According to r2SCAN+rVV10, the (110) surface plane of orthorhombic Mg2S2SeZn (Cmc21, #36) has a semilocal electron affinity of 3.10 eV and a semilocal ionisation energy of 6.60 eV.

At the r2SCAN+rVV10 level, the (100) surface plane of tetragonal Mg5STe4 (I-4m2, #119) shows a surface energy of 0.49 J/m2.